## a parallel bilayer of GaSe sliding from AbbA BccB to AbbA CaaC stacking, under a vertical pressure of 8 GPa, sites lettered from the bottom, anions in capitals
rev-vdW-DF2 results
remark: not checked against measurements
lattice constant (fixed at the monolayer value): 3.783 Å
change in electrostatic potential difference across the slab (vacuum above minus vacuum below): 121.5 mV
magnitude of ΔP_2D/2 on switching (out-of-plane dipole per unit area): 0.538 pC/m
second-order 2D elastic constant C11 of a single sheet: 72.4 N/m
second-order 2D elastic constant C12 of a single sheet: 16.2 N/m